First-principles data

crystal; system; theory; remark; result
tetragonal (P42/nmc) HfO2 with Ca on 3.12% of the cation sites and compensating vacancies on 1.56% of the O sites; clamped to the polar phase's (111) plane at 0% biaxial strain, in its own lowest orientation, one quasi-random Hf31CaO63 cell; r²SCAN+rVV10; the tetragonal cell is distorted, and is tetragonal only on average; "volume per cation 33.21 Å³; average biaxial film stress σf (compressive negative) 0.1 GPa"
gas-phase ion-pair formation e⁻ + Rh(PMe3) → Rh⁻ + PMe3⁺ + e⁻; -; PBE0-D3(BJ)//ωB97X-D3(BJ); "not checked against measurements; an atom's spin-orbit lowering may be too small"; 0 K thermochemical threshold energy 8.82 eV